Simulation summary

With r2SCAN, we obtain for Hf4ZnSnC2 [P-6m2] a Fermi-level DOS including spin-orbit effects of 0.30 per eV per atom.
With r2SCAN+rVV10, we obtain for Cs2BiTe3 [Cmcm] a Fermi-level DOS including spin-orbit effects of 0.13 per eV per atom.
Calculations on Hf2ZrPd3 [P4/mmm] with r2SCAN yield a Fermi-level DOS including spin-orbit effects of 0.76 per eV per atom.
With r2SCAN+rVV10, we obtain for tetragonal Hg4TeSe2S [No. 121] a Fermi-level DOS including spin-orbit effects of 0.001 per eV per atom.